Calculated properties

We ran r2SCAN on H$_5$LiO$_6$Te in P1 and found that its enthalpy of formation is -1.20 eV atom⁻¹.
We ran HSE06 on Cr$_2$CsF$_6$ in Imma and found that its mean atomic volume is 16.4 Å3/atom.
When Cl$_5$Cs$_3$Tl$_2$ in P-1 is calculated with HSE06, the calculated band gap E$_g$ is 5.10 eV.
We ran r²SCANh on Al$_2$AsCuN$_4$ in I-4 and found that its enthalpy of formation is -0.64 eV atom⁻¹.
We ran PBE on CoRh2Te4 in Fd-3m and found that its maximum magnetic moment on an individual atom is 0.59 Bohr magnetons, its magnetization is 0.05 T, its abs(P(E$_F$)) is 49 % and its lowest energy among non-FM spin configurations, referenced to FM is 4 meV per magnetic atom.
When AgCl$_4$Ni in P2/m is calculated with r²SCAN+U, the ρ is 3.73 g/cm³ and the formation energy ΔE$_{cp}$ relative to the most competing phases is 36 meV atom⁻¹.
When CsSnP in P63mc is calculated with optB86b-vdW, the calculated band gap E$_g$ is 0.59 eV.
We ran r2SCAN on Bi$_2$CoGd$_6$ in P-62m and found that its net magnetization is 5.30 Bohr magnetons per atom.
We ran r²SCAN+U on F$_{10}$FeMn$_2$Ni$_2$ in P4$_2$/mnm and found that its mean atomic volume is 12.2 Å3/atom.
We ran HSEsol on BrCl$_2$La$_2$ in R3m and found that its calculated band gap E$_g$ is 0.00 eV.
When ordered Zr$_{2.5}$Ti$_{0.5}$O in C2 is calculated with r2SCAN, the enthalpy of formation is -1.49 eV atom⁻¹.
We ran PBE on CrO$_6$TiV in P4$_2$nm and found that its ρ is 4.48 g/cm³, its formation energy ΔE$_{cp}$ relative to the most competing phases is 72 meV atom⁻¹, its crystal binding energy relative to isolated atoms is 6.15 eV atom⁻¹ and its electronic DOS g(E$_F$) is 0.02 per eV per atom.
We ran HSEsol on AgZnSi3P5 in P1 and found that its enthalpy of formation is -0.24 eV atom⁻¹.
We ran r2SCAN on O$_{12}$Sb$_4$Tl$_3$ in R-3 and found that its mean atomic volume is 16.3 Å3/atom.
When Fe$_2$O$_7$V$_2$ in P-1 is calculated with r2SCAN, the enthalpy of formation is -2.17 eV atom⁻¹.
We ran r2SCAN on AuKPb in P6$_3$/mmc and found that its enthalpy of formation is -0.20 eV atom⁻¹.